Computed values

RPBE predicts that Cl substituting for N at the (10-12) twin boundary in WC-type TaN (one solute atom per 0.69 nm²) (remark: not checked against measurements) has a segregation energy from a substitutional site in bulk TaN (negative if bound) (most stable site) of -2.39 eV. hybrid DFT (HSE06) gives C on B's site next to a vacancy of B in h-BN (P63/mmc) (at the measured lattice, charge 0, spin 1, about Cs symmetry, nucleus: B with 3 N at 1.40 to 1.45 Å, 1.4 Å from the atom with the most spin) (remark: not fully relaxed; in a test radical the isotropic part was over 25% off the all-electron value) an isotropic ¹¹B hyperfine coupling a of -4.37 MHz and an axial ¹¹B hyperfine coupling b (A∥ = a + 2b) of 3.50 MHz. RPBE ΔSCF on r2SCAN+rVV10 geometries gives a Cl atom (bonded to Al) of intact adsorbed AlMeCl2 on (111) surface of iridium with 25% of its fcc hollows occupied by oxygen in a 2×2 superstructure (coverage = 0.98/nm2) (remark: its lab check passed, but had no case like this; at best metastable, as a reacted form is lower) a core-level Cl 2p3/2 binding energy (from the Fermi level, calibrated to one measured line) of 198.14 eV. PW6B95-D3(BJ)//ωB97X-D3(BJ) predicts that the gas-phase reaction CoCp2 + Si(OCH3)(OSiH3)3 → Co(CH3O)Cp + Si(OSiH3)3(cyclo[CHCHCHCHCH]) (second reactant: a molecular model of a methoxy group; surface modeled: silica) (remark: not checked against measurements; the saddle lies below the separated products; another of the model's groups binds in the highest saddle, which may lie too low) has an activation enthalpy at 298 K (from separated reactants, quartet path) of 114.2 kJ/mol. HSE06 (partly with r2SCAN force constants) + T-matrix and Boltzmann transport predicts that a hydrogen substitutional on oxygen (H_O) in α-aluminium oxide (No. 167) (-2 charge state, 1 unpaired spin, H displaced to an interstitial-like position next to a vacancy, without phonon-carrier scattering, isotropic average) (remark: the same calculation in r2SCAN missed its lab check on dopants that give free carriers; the defect's scattering is probably a little low; leaves out scattering by the defect's spin or reorientation) has a lattice thermal conductivity at 300 K (1e17 defects/cm³) of 37.3 W/(m K), a lattice thermal conductivity at 300 K (1e18 defects/cm³) of 37.1 W/(m K), a lattice thermal conductivity at 300 K (1e19 defects/cm³) of 34.9 W/(m K), a lattice thermal conductivity at 300 K (1e20 defects/cm³) of 24.5 W/(m K) and a lattice thermal conductivity at 300 K (1e21 defects/cm³) of 10.3 W/(m K). HSE06 on r2SCAN geometries gives an O atom (bonded to 1 In and 2 Ga; 3.98 Å from the defect) at an O vacancy holding one H (charge -1; as H on metal; the missing O was bonded to 1 In and 3 Ga; nearest metals Ga at 1.8 Å, Ga at 2.0 Å, In at 2.5 Å, Ga at 2.5 Å and Ga at 3.1 Å) in amorphous multicomponent oxide with In, Ga and Zn cations in a mole ratio of 1:4:1 (remark: such values missed their lab check; a learned potential made the glass; metals trap two of the electrons, and in HSE06 such forms are almost never as stable as charge +1) a quadrupole coupling C_Q of ¹⁷O of 5.30 MHz. RPBE//r2SCAN+rVV10 gives the etch step (*P)2(*PF)GaF → the surface without it + GaF(g) (GaF leaving; once the site has reacted with 1 F2) on (110)-oriented GaP with a clean surface (1.25 nm² surface cell) (remark: not checked against measurements; a spin crossing wasn't calculated; a structure isn't fully relaxed; it's only for a move to another site; its electronic state is in doubt; the saddle may be that of another motion) an activation barrier of 2.65 eV and a reverse barrier (from the adsorbed products) of 1.26 eV. transition-state theory on rev-vdW-DF2//r2SCAN+rVV10 gives the reaction O-SiMe(OMe)2* + O3 → O-Si(OMe)2(OOOMe)* (oxidant's insertion; following O-H* + SiMe(OMe)3 → O-SiMe(OMe)2* + MeOH; the grafted Si is bonded to one O of the surface) on silanol-terminated SiO₂(101) in the α-cristobalite structure, αOH = 4.9 OH/nm² (single silanols only) (1.63 nm² surface cell) (remark: not checked against measurements; a spin crossing wasn't calculated; one determinant describes ozone poorly; other bonds change too) a log10 of the rate of crossing the barrier in s⁻¹ (from the gas at 1 Torr, per free site, 100 °C) of -9.3, a log10 of the rate of crossing the barrier in s⁻¹ (from the gas at 1 Torr, per free site, 200 °C) of -7.0, a log10 of the rate of crossing the barrier in s⁻¹ (from the gas at 1 Torr, per free site, 300 °C) of -5.5, a log10 of the rate of crossing the barrier in s⁻¹ (from the gas at 1 Torr, per free site, 400 °C) of -4.4, a log10 of the rate constant of crossing the barrier in s⁻¹ (from the adsorbed state, 100 °C) of -1.8 and a log10 of the rate constant of crossing the barrier in s⁻¹ (from the adsorbed state, 200 °C) of 1.0.